Crystal; Space group; System; Method; Remark; Transition-state energy for splitting H2S in r2SCAN [eV]
NiBe3; Fm-3m; (110) surface; r²SCAN; on (110), nearest to Be and Ni; -0.18
NiSn; C2/m; (100) surface; r²SCAN; on the first side of (100), next to Ni, at a higher saddle than the lowest, with the bond at 1.76 Å; -0.07
Pt5GaAs; P4/mmm; (001) surface; r²SCAN; on (001), next to Pt; -0.38